unsupported 3-cation-layer slab model of the rutile (P42/mnm) GeO₂ (001) surface, adsorbate-free, no symmetry breaking allowed by r2SCAN+rVV10 (remark: not checked against measurements; keeps its phase only while its symmetry is held; the k-mesh can miss a band edge) => average bulk-based EA of the two surfaces 5.29 eV
non-crystalline Si₃N₄ with 4.3 surface NH₂ and 4.3 surface NH per square nanometer, reaction [C6H4N3]* + MoCl5 → Cl* + [C6H4N3]MoCl4 at a full inhibitor layer of benzotriazole (bound by benzotriazole + NH2* → C6H4N3* + NH3; 3.4 per nm²), 1.16 nm² supercell by r2SCAN+rVV10 (remark: not checked against measurements; its edge-sharing tetrahedra may be unusually reactive; one patch of a glass that a learned potential made; the slab has a lower form) => final-state energy with products adsorbed, relative to reactants at infinite separation -0.26 eV, E(separated products) − E(separated reactants) 0.52 eV
amorphous Ga-Zn oxide (Ga:Zn = 1:2), Ga atom (bonded to 4 O at 1.81 to 1.89 Å) (the lower in coupling of 2 such), defect-free, quenched sample 1 by r²SCAN (remark: such values missed their lab check; a learned potential made the glass; the sign means little, as η is near 1) => C_Q (e²qQ/h) of ⁷¹Ga 9.8 MHz, EFG asymmetry parameter η 0.97
SiO₂(101) (α-cristobalite, 4.9 OCH₃/nm²), band of the umbrella of CH3 bonded to O (mixed with the antisymmetric deformation of CH3 bonded to O; 8 modes per cell), cell area 1.6 nm² by r2SCAN+rVV10 (remark: not checked against measurements) => out-of-plane IR intensity per cell 0.8 km/mol
amorphous HfO2 with 6.7 OH per nm², surface O atom (bonded to 2 Hf, and to B of the adsorbate; 1.6 Å below the adsorbate-free surface's top heavy atom) beside intact adsorbed BCl3, coverage 0.84 per nm² by PBEsol ΔSCF on r2SCAN+rVV10 geometries (remark: its lab check passed, but had no case like this; one small patch, and a learned potential made the glass; a bond of the surface opens) => O 1s binding energy (referenced to the vacuum level of the adsorbate-free surface, calibrated to one measured line) 535.84 eV, O 1s core-level shift with respect to the substrate line 1.32 eV
gas-phase DEA reaction TaOBr₂ + e⁻ → TaBr₂ + O⁻ by B2GP-PLYP-D3(BJ)//ωB97X-D3(BJ) (remark: not checked against measurements; a ground state's spin is unsure) => thermodynamic threshold (T = 0 K) 6.92 eV
OH-terminated amorphous Al₂O₃ (7.2 OH nm⁻²), reaction O-H* + MoO2Cl2 → O-MoO2Cl* + HCl at a full inhibitor layer of chlorotrimethylsilane (bound by SiMe3Cl + H* → SiC3H9* + HCl; 2.7 per nm²), less one molecule per cell,, 1.11 nm² supercell by rev-vdW-DF2//r2SCAN+rVV10 (remark: not checked against measurements; one patch of a glass that a learned potential made; the slab has a lower form) => apparent activation energy relative to the separated reactants 0.10 eV, E_a from the adsorbed state 1.03 eV, final-state energy with products adsorbed, relative to reactants at infinite separation -0.48 eV, E(separated products) − E(separated reactants) -0.13 eV
elementary step Rh(PF₃)₄* → Rh(PF₃)₃* + PF₃* on Si-terminated RhSi(011) in the MnP structure (b < a < c setting) by RPBE//rev-vdW-DF2 (remark: no saddle, as the path falls straight to the products; the top lies below the separated reactants or products) => E_a along the proposed path (from the adsorbed reactant) -0.02 eV
aqueous cleavage of the Si-N bond of Si(OSi(OH)3)(OH)2-NHSiH3 (a cluster model of nitride with silica on it) by H3PO4, associative pathway, 3 additional explicit waters, etchant concentration 1 mol/L by r2SCAN-D4/SMD//B3LYP-D4 (remark: this method missed its lab check; the change with temperature is unreliable; ωB97M-V's Si-N barriers are far below those from measured etch rates) => log10 of the Eyring rate constant per bond (s⁻¹) at 80 °C and 1 M etchant 8.0, log10 of the Eyring rate constant per bond (s⁻¹) at 160 °C and 1 M etchant 6.7
zinc-blende GaP in F-43m, Cr on Ga's site by DD-RSH-CAM (remark: this method missed its lab check on levels) => free-to-bound emission linewidth at room temperature (electron capture in charge state 0) 0.25 eV
SiH₃(NiPr₂) on clean AlN(101̄0), coverage 1.08 per nm², reacted: split into SiC6H16N (on Al and N) and H (on Al), 1 Si-H bond opened by r2SCAN+rVV10 (remark: not checked against measurements; other products may be lower) => adsorption energy of the reacted state relative to the gas-phase molecule (negative if exothermic) -3.68 eV
elemental tantalum in Im3̄m, free-standing 0.79 nm diameter [100] nanowire, 9-atom repeat unit by PBEsol on rescaled r2SCAN geometries (remark: functionals differ widely on its moments; its moments gain little, and may vanish with more k-points) => largest local magnetic moment on any atom 0.00 Bohr magnetons